formula & case & functional & remark & sublimation entropy ΔS$_{sub}$ at 298 K and 1 bar [J/(mol K)] \\
\hline
the sublimation BeCl2(s) → BeCl2(g) & framework structure, space group I41/acd, 16 formula units per primitive cell & rev-vdW-DF2 & this method missed its lab check on differences between like compounds; probably too high, as the crystal has no thermal expansion or disorder & 176 \\